First-principles data

Within HSE06 on r²SCAN geometries, Al-doped SiGe (F-43m, 7.3×10²⁰ cm⁻³, 3.12% of Ge sites substituted) (long-range-ordered alloy, regularly spaced neutral dopants, constrained to the pristine r2SCAN cell, no SO coupling) (remark: this method missed its lab check) is found to have a calculated doping-induced band gap change between the host-like band edges of -0.071 eV.
Within r2SCAN, an O atom (bonded to 3 In and 1 Ga at 1.83 to 2.45 Å) in non-crystalline In-Ga oxide of metal composition In:Ga = 2:1 (melt-quench model no. 1, without defects) (remark: such values missed their lab check; a learned potential made the glass) is found to have an electric quadrupole coupling constant C_Q of the O-17 nucleus of 3.04 MHz and an electric field gradient asymmetry parameter of 0.68.
An In atom (bonded to 5 O; 3.10 Å from the defect) at an O vacancy holding two H (charge 0; as two H on metals; the missing O was bonded to 1 In, 2 Ga and 1 Zn; nearest metals Ga at 1.8 Å, Ga at 2.1 Å, In at 2.1 Å, Zn at 2.6 Å and Zn at 3.6 Å) in amorphous indium gallium zinc oxide with an atomic ratio of In:Ga:Zn = 1:2:1 was studied in LAK on r²SCAN geometries (remark: such values missed their lab check, which had only other elements; a learned potential made the glass), where its ¹¹⁵In C_Q equals 247 MHz.
the aqueous cleavage of the Si-O bond of Si(OSiH3)2(NH2)-OSiH3 (a cluster model of silicon oxynitride) by OH⁻ (3 further explicit waters, etchant at 1 mol/L, associative path) was studied in ωB97M-V/C-PCM//B3LYP-D4 (remark: this method missed its lab check), where its ΔG(separated reactants → reactant complex) at 25 °C equals 39.2 kJ/mol, its first transition-state free energy referenced to the reactants at infinite separation (silicon–oxygen bond formation, 25 °C) equals 45.5 kJ/mol, its Gibbs free energy of the intermediate (adduct) relative to the separated reactants at 25 °C equals -5.9 kJ/mol, its free energy of the second transition state (Si–O bond breaking) relative to the isolated reactants at 25 °C equals 25.4 kJ/mol and its product-complex free energy at 25 °C, referenced to the free reactants equals -27.3 kJ/mol.